Computed values

At the ωB97M-V/SMD//B3LYP-D4 level, the aqueous cleavage of the Si-Br bond of Si(SiH3)3-Br (a cluster model of silicon after a halogen's etch) by acid hydrolysis with H3O⁺ (3 further explicit waters, etchant at 1 mol/L, associative path) (remark: this method missed its lab check; the change with temperature is unreliable; rough, as its top isn't a saddle; probably too high, as the hydronium must stay beside the bond) shows a log10 of the reaction rate per bond in 1/s from the Eyring equation at 80 °C with 1 M etchant of -1.2 and a log10 of the reaction rate per bond in 1/s from the Eyring equation at 160 °C with 1 M etchant of -0.6.
At the PBEsol on HSE06 geometries level, the (N_O–Y_Hf) defect complex in ordered Hf0.5Zr0.5O2 (space group Pc) (polar orthorhombic phase, Hf and Zr in alternate (001) planes, charge +3, spin 1/2, on the O site with 2 Hf and 1 Zr at a mean 2.11 Å, about C1 symmetry, nucleus: O with 1 N at 1.33 Å, 2 Zr at 2.24 to 2.27 Å and 1 Hf at 2.70 Å, 1.33 Å from the atom with the most spin) shows a ¹⁷O isotropic hyperfine coupling constant of -10.4 MHz, an anisotropic ¹⁷O hyperfine coupling constant b (A∥ = a + 2b) of -35.8 MHz, a ¹⁷O quadrupolar coupling constant C_Q of -10.7 MHz and a Voronoi spin population of the atom of 0.207 electrons.
According to DD-r2SCAN, a vacancy of Be in wurtzite BeO (space group P63mc) (net spin 2 μB at charge 0 and 1 μB at charge -1) (remark: such values missed their lab check) has a vertical PL energy, conduction band electron captured by the defect at q = 0 of 7.26 eV, a Franck-Condon photoionization energy for electron release from charge -1 of 10.12 eV, a vertical emission energy for radiative capture of a hole by the defect in charge state -1 of 1.59 eV and an E_abs for hole photoemission to the valence band from q = 0 (vertical) of 4.45 eV.
According to HSE06-D3//r2SCAN+rVV10, GaMe3 adsorbed on Ge(110), with one H on each top Ge atom (coverage 0.74 per nm², intact) (remark: not checked against measurements) has an adsorption energy, defined as E(adsorbate/surface) − E(surface) − E(free adsorbate) of -0.53 eV.
According to r2SCAN molecular dynamics, one impact of a neutral 25 eV Kr atom on siloxane-terminated bare α-quartz SiO2(0001) (incident along the normal, aimed at a point 0.1 Å from the highest Si atom, on a line that passes 1.57 Å from O at the top and 1.51 Å from O 0.1 Å below the top, slab at 0 K, depths below the host's highest atom, negative above it) (remark: one trajectory, not a mean) has an instantaneous depth of the bombarding particle 1.3 fs into the trajectory of -3.25 Å, an instantaneous depth of the bombarding particle 9.8 fs into the trajectory of -2.60 Å, an instantaneous depth of the bombarding particle 18.4 fs into the trajectory of -1.96 Å, an instantaneous depth of the bombarding particle 29.1 fs into the trajectory of -1.24 Å, an instantaneous depth of the bombarding particle 35 fs into the trajectory of -0.95 Å and an instantaneous depth of the bombarding particle 64.9 fs into the trajectory of -0.74 Å.
At the harmonic transition-state theory on optB88-vdW//rev-vdW-DF2 level, the dissociation of adsorbed MoO2Cl2 into adsorbed MoO2Cl and Cl on NH-precovered Mo(321) (12.6 NH per nm²) (periodic surface cell of 1.11 square nanometres) (remark: the same calculation in rev-vdW-DF2 missed its lab check on clean surfaces' barriers; a bond is so stretched that an adsorbate may be little more than its pieces; it may split as it lands; the saddle has no imaginary mode on a rigid slab; may be too fast, as any rise to the separated fragments isn't counted) shows a lg(k_fwd/s⁻¹) at 200 °C of 12.2, a lg(k_fwd/s⁻¹) at 300 °C of 12.3 and a lg(k_fwd/s⁻¹) at 400 °C of 12.3.
At the r2SCAN ΔSCF on r2SCAN+rVV10 geometries level, a Hf atom (in C6H17HfN2O; bonded to O and 2 N, and to 3 O of the surface) of the adsorbed product of the step O-Hf(NEtMe)3* + H2O → O-Hf(NEtMe)2(OH)* + HNEtMe (earlier: Hf(NEtMe)4 binds at O-H and loses NEtMe as HNEtMe) on a-HfO2 (6.7 OH/nm²) (θ = 0.84 nm⁻²) (remark: its lab check passed, but had no case like this; one small patch, and a learned potential made the glass; its calibration, in a metal, may not carry over; the product may have lower forms; less sure for a transition metal in a compound) shows a BE(Hf 4f7/2) relative to E_vac of the surface prior to adsorption (single-line experimental calibration) of 19.92 eV.
According to harmonic transition-state theory on r2SCAN+rVV10//rev-vdW-DF2, the surface reaction CoH(PF3)4(a) → Co(PF3)4(a) + H(a) on the Si termination of CoSi2(111) in the presence of 6.1 preadsorbed Si atoms per nm² (periodic surface cell of 1.49 square nanometres) (remark: the same calculation in rev-vdW-DF2 missed its lab check on clean surfaces' barriers; the barrier may be too low, as DFT didn't follow the whole path) has a lg(k_fwd/s⁻¹) at 200 °C of 7.6, a lg(k_fwd/s⁻¹) at 300 °C of 8.4, a lg(k_fwd/s⁻¹) at 400 °C of 9.1 and a log10 γ at 300 °C, γ = reaction probability per gas-surface collision of -3.1.
At the CCSD(T)//ωB97X-D3(BJ) level, the gas-phase dissociation Al(CH2SiMe3)Cl2 → AlCl2 + CH2SiMe3 (remark: not checked against measurements) shows a ΔE_diss(0 K) of 3.66 eV.
At the r2SCAN level, Ti replacing Ru at the coincidence interface of RuAl(110) with O-terminated α-quartz SiO2(0001) (solute at its lowest-energy site, one per 1.26 nm², with SiO2 strained 1.1% and -1% to fit a 10:6 surface-cell match at 0° rotation) (remark: an idealized interface, with no sites tried inside the SiO2; the partner has distorted; may not be fully relaxed; the host has moments that may be an artifact; the interface was relaxed in a higher electronic state) shows a distance from the Ti solute to the nearest Ru atom of 2.43 Å, a distance from the Ti solute to the nearest Al atom of 2.96 Å, a Bader charge of solute Ti of 1.44 e, a Hirshfeld spin moment of the Ti solute of 0.04 Bohr magnetons and a Voronoi volume of the Ti solute of 14.7 Å^3.
At the r2SCAN level, Be_In in bixbyite indium oxide (space group Ia-3) (host In site symmetry: C2, defect charge: +3, relaxed Be position: off-site) shows a minimum beryllium–oxygen separation within the combined coordination environment of Be and its starting site of 1.59 Å, a Be–O stretching force constant for the nearest O among the neighbors of Be and of its initial site of 7.7 eV/Å², a Be–O distance for the 2nd nearest O atom among the neighbors of Be and of its initial site of 1.63 Å, a longitudinal force constant between Be and the 2nd nearest of the O atoms neighboring it or its starting site of 5.3 eV/Å², a 3rd shortest Be–O distance, counting neighbors of Be and of its unrelaxed position of 1.63 Å and a Be–O bond-stretching force constant (3rd closest O atom among the neighbours of Be and of its original site) of 5.8 eV/Å².
At the harmonic transition-state theory on r2SCAN+rVV10//rev-vdW-DF2 level, the reaction SiO* → O* + Si* on Si-terminated Mo3Si(110) precovered with 17.7 Si per nm² (periodic surface cell of 1.35 square nanometres) (remark: the same calculation in rev-vdW-DF2 missed its lab check on clean surfaces' barriers; the barrier may be too high, as the path starts above the reactants' lowest state; the search may have missed a lower arrangement of the layer) shows a log10 γ at 300 °C, γ = reaction probability per gas-surface collision of 0.0.